Calculations on AgI(110) [F-43m]/CuInTe2(110) [I-42d] with r2SCAN+rVV10 with HSE06 band edges (remark: not checked against measurements) yield a hole barrier from AgI into CuInTe2 of -0.84 eV and an electron barrier from CuInTe2 into AgI of 0.61 eV.